[HSE06] Al2PBi [I-42d, tetragonal], uniaxial [001] strain of +3%: calculated E_g = 1.6 eV